## reaction MoO2(acac)2* → MoO(acac)2* + O* on Mo(110) precovered with 1.1 acac per nm², 1.75 nm² cell, acac: acetylacetonate
harmonic transition-state theory on rev-vdW-DF2 results
remark: this method missed its lab check on clean surfaces' barriers; the saddle has no imaginary mode on a rigid slab; the search may have missed a lower arrangement of the layer; may be too fast, as any rise to the separated fragments isn't counted
log10 of the reactive uptake coefficient at 300 °C, excluding site blocking by the layer: 0.0

## reaction Ru(EtCp)2* → Ru(cyclo[C(CHCH3)CHCHCHCH])(EtCp)* + H* on Ru(0001) precovered with 7.5 CO per nm², supercell area of 1.59 nm²
harmonic transition-state theory on optB88-vdW//rev-vdW-DF2 results
remark: the same calculation in rev-vdW-DF2 missed its lab check on clean surfaces' barriers; any barrier to entering the layer is left out; may be too fast, as any rise to the separated fragments isn't counted
log10 of the reactive uptake coefficient at 300 °C, excluding site blocking by the layer: 0.0